Calculated properties

When the neutral point defect H_i in NaGaO2 (space group R-3m) (28-atom supercell) is calculated with AM05, the calculated largest E_g near the Fermi energy is 3.022 eV and the calculated highest occupied to lowest unoccupied eigenvalue gap is 0.000 eV.
When α-NaS(10-10) (slab thickness = 4.4 Å) is calculated with GGA-PBE, the γ_surf is 0.43 J/m^2.